Calculated properties

## Ba2CeNbO6 in C2/m
HSE06 results
calculated bandgap: 2.0 eV

## hexagonal BaZnGa in P-6m2, #187
r²SCAN results
local magnetic moment on Ba: 0.03 μ_B
local magnetic moment on Ga: 0.05 μ_B

## Ca3Cu7Ge4 in Imm2
r²SCAN results
number of electrons in occupied 3d states per Cu atom: 9.8
Cu 3d-band center vs. EF (occupied states): -3.10 eV
number of electrons in occupied 4s states per Ge atom: 1.6
Ge 4s-band center vs. EF (occupied states): -8.69 eV
number of electrons in occupied 4p states per Ge atom: 3.6
Ge 4p-band center vs. EF (occupied states): -2.97 eV

## Ga4GeS4 in Pa-3
r²SCAN results
hull distance: 8 meV/atom
E_coh per atom: 3.69 eV/atom
mass per unit volume: 4.17 g/cm³

## RbPtAtO6 in P312
r²SCAN results
electronic band gap at the r2SCAN level without SOC: 1.15 eV

## monoclinic Rb3La2NpS6 in C2/m, #12
r2SCAN+rVV10 results
formation energy per atom: -2.1 eV/atom

## tetragonal CoPd3 in I4/mmm, #139
r²SCAN results
volume: 14 A^3/atom

## tetragonal SrCo4Al8 in I4/mmm, #139
r²SCAN results
B0: 115 GPa